When the monoanion [PbF2(OH)]⁻ in water solution (trigonal-pyramidal geometry, singlet state) is calculated with B3LYP-D4/C-PCM with 12 explicit outer waters, the average Pb–F bond length is 2.312 angstrom, the mean Pb–OH bond distance is 2.252 angstrom, the number of H-bonds donated by the solute to the outer waters is 1 and the number of solute–outer water hydrogen bonds with the solute as acceptor is 7.